Simulation summary

Compound, Space group, System, observed, Functional, Remark, Surface energy [J/m²]
stishovite (silicon dioxide), P4₂/mnm, "(110) surface plane, d_slab = 5.9 Å", SiO2 (phase not stated): mean surface energy = 0.307 J/m² (silica), BKS (force field), -, 2.71
NiAuSn₂, P-3m1, "(11-20) surface plane, d_slab = 12.5 Å", -, DFT (PBEsol), doubtful: it includes the strain energy of another functional's geometry, 1.07
GaAl₂Sb₂As, Imm2, "(100) surface plane, d_slab = 8.6 Å", -, r2SCAN meta-GGA, -, 0.63
MgAg, R-3m, "(10-10) surface plane, d_slab = 6.1 Å", -, EAM (force field), -, 0.70
GeSiO₄, P2₁, "(001) surface plane, d_slab = 21.1 Å", -, PET-OMat-S (machine-learned potential), -, 1.41
molybdenum diphosphide, C2/m, "(100) surface plane, d_slab = 11.1 Å", -, DFT (PBEsol), -, 1.74
caesium calcium bromide, P6₃/mmc, "(10-10) surface plane, d_slab = 20.0 Å", -, r2SCAN meta-GGA, -, 0.08
Na₂LiGaAs₂, Cmce, "(110) surface plane, d_slab = 4.6 Å", -, PBE+D3, doubtful: it includes the strain energy of another functional's geometry, 0.76